With DFT (PBEsol), we obtain for SnGe (Imm2, #44) (+1.12% shear strain between [010] and [100]) (remark: without LO-TO splitting) a highest phonon wavenumber at q = 0 (without LO–TO splitting) of 246 cm-1.
With DFT (PBEsol), we obtain for AlB2N3 (I-4m2, #119) (+1% biaxial strain in the (001) plane) (remark: without LO-TO splitting) a highest phonon wavenumber at q = 0 (without LO–TO splitting) of 1089 cm-1.
Calculations on Sc2ZnO (R3m, #160) with SevenNet-l3i5 (machine-learned potential) (remark: without LO-TO splitting) yield a highest phonon wavenumber at q = 0 (without LO–TO splitting) of 509 cm-1.
Calculations on MnNb4 (I4/m, #87) (+1% biaxial strain in the (001) plane) with DFT (r2SCAN) (remark: without LO-TO splitting) yield a highest phonon wavenumber at q = 0 (without LO–TO splitting) of 248 cm-1.
With PET-OMAD-S (machine-learned potential), we obtain for BiTl3Se3 (R3m, #160) (remark: without LO-TO splitting) a highest phonon wavenumber at q = 0 (without LO–TO splitting) of 161 cm-1.
Calculations on MgHfZnGa (Pmmm) (on the lattice of MgTiZnGa) with HISS (remark: without LO-TO splitting) yield a highest phonon wavenumber at q = 0 (without LO–TO splitting) of 342 cm-1.
With PET-OMat-S+D3(BJ) (machine-learned potential), we obtain for ScAs3Se6 (R3m, #160) (on the lattice of ScSb3Se6) (remark: without LO-TO splitting) a highest phonon wavenumber at q = 0 (without LO–TO splitting) of 264 cm-1.
With DFT (r2SCAN), we obtain for Pb4GeSn3 (Cmm2) (remark: without LO-TO splitting) a highest phonon wavenumber at q = 0 (without LO–TO splitting) of 189 cm-1.
Calculations on LiZn2InO4 (I-42m) with optB88-vdW (remark: without LO-TO splitting) yield a highest phonon wavenumber at q = 0 (without LO–TO splitting) of 554 cm-1.
With DFT (r2SCAN), we obtain for AlIn6N7 (R3m, #160) (remark: without LO-TO splitting) a highest phonon wavenumber at q = 0 (without LO–TO splitting) of 763 cm-1.
With optPBE-vdW, we obtain for ZnIrNbMg (F-43m, #216) (remark: without LO-TO splitting) a highest phonon wavenumber at q = 0 (without LO–TO splitting) of 292 cm-1.
Calculations on Sn8AuAg (C222, #21) (+2% biaxial strain in the (100) plane) with PET-OMat-S (machine-learned potential) (remark: without LO-TO splitting) yield a highest phonon wavenumber at q = 0 (without LO–TO splitting) of 127 cm-1.
Calculations on CdMgSe2 (I-42d, #122) with DFT (r2SCAN) (remark: without LO-TO splitting) yield a highest phonon wavenumber at q = 0 (without LO–TO splitting) of 291 cm-1.
Calculations on IrPtAl2 (P4/mmm) with hybrid DFT (HSE06) (remark: without LO-TO splitting) yield a highest phonon wavenumber at q = 0 (without LO–TO splitting) of 335 cm-1.
Calculations on Au4V (I4/mmm, #139) (+3% biaxial strain in the (001) plane) with DFT (PBEsol) (remark: without LO-TO splitting) yield a highest phonon wavenumber at q = 0 (without LO–TO splitting) of 241 cm-1.
Calculations on ScCd3AlO6 (R3m) (at 16 GPa) with MACE-MPA-0 (machine-learned potential) (remark: without LO-TO splitting) yield a highest phonon wavenumber at q = 0 (without LO–TO splitting) of 710 cm-1.
With DFT (r2SCAN), we obtain for VW2 (C2/m) (remark: without LO-TO splitting) a highest phonon wavenumber at q = 0 (without LO–TO splitting) of 296 cm-1.
With HISS, we obtain for ZnCd3SeTe3 (R3m, #160) (remark: without LO-TO splitting) a highest phonon wavenumber at q = 0 (without LO–TO splitting) of 218 cm-1.
Calculations on RbF2 (I4/mmm, #139) (+3% uniaxial strain along [100]) with DFT (PBEsol) (remark: without LO-TO splitting) yield a highest phonon wavenumber at q = 0 (without LO–TO splitting) of 425 cm-1.
With DFT (r2SCAN), we obtain for CdPb4S4Se (R3m, #160) (remark: without LO-TO splitting) a highest phonon wavenumber at q = 0 (without LO–TO splitting) of 240 cm-1.
With DFT (PBEsol), we obtain for AuRbSeO2 (C2/c, #15) (remark: without LO-TO splitting) a highest phonon wavenumber at q = 0 (without LO–TO splitting) of 638 cm-1.
With DFT (r2SCAN), we obtain for strontium metatantalate (SrTa2O6) (P-31m, #162) (remark: without LO-TO splitting) a highest phonon wavenumber at q = 0 (without LO–TO splitting) of 768 cm-1.
Calculations on NaBC (P6_3/mmc, #194) with DFT (r2SCAN) (remark: without LO-TO splitting) yield a highest phonon wavenumber at q = 0 (without LO–TO splitting) of 1071 cm-1.
With PET-OMAD-S (machine-learned potential), we obtain for Mg4RhAg (P4/mmm) (at 1.5 GPa) (remark: without LO-TO splitting) a highest phonon wavenumber at q = 0 (without LO–TO splitting) of 343 cm-1.
Calculations on Ga7Sb5As2 (R3m, #160) with DFT (PBEsol) (remark: without LO-TO splitting) yield a highest phonon wavenumber at q = 0 (without LO–TO splitting) of 251 cm-1.
Calculations on PtRbO6Cl (P312, #149) (-1% uniaxial strain along [0001]) with DFT (PBEsol) (remark: without LO-TO splitting) yield a highest phonon wavenumber at q = 0 (without LO–TO splitting) of 727 cm-1.
Calculations on InAg2Ca (Fm-3m, #225) (at 6 GPa) with DFT-LDA (remark: without LO-TO splitting) yield a highest phonon wavenumber at q = 0 (without LO–TO splitting) of 237 cm-1.
Calculations on Nb2V (I4/mmm, #139) with HISS (remark: without LO-TO splitting) yield a highest phonon wavenumber at q = 0 (without LO–TO splitting) of 217 cm-1.
With rev-vdW-DF2, we obtain for Sn3Ge2Pb (I-4m2, #119) (remark: without LO-TO splitting) a highest phonon wavenumber at q = 0 (without LO–TO splitting) of 197 cm-1.
Calculations on Zn2HgMgTe4 (P3m1, #156) with hybrid DFT (HSE06) (remark: without LO-TO splitting) yield a highest phonon wavenumber at q = 0 (without LO–TO splitting) of 271 cm-1.
Calculations on YCa2Ba (P4/mmm, #123) with DFT (r2SCAN) (remark: without LO-TO splitting) yield a highest phonon wavenumber at q = 0 (without LO–TO splitting) of 154 cm-1.
With Stillinger-Weber (force field), we obtain for Cd4Hg2S3TeSe2 (Cm) (remark: without LO-TO splitting) a highest phonon wavenumber at q = 0 (without LO–TO splitting) of 350 cm-1.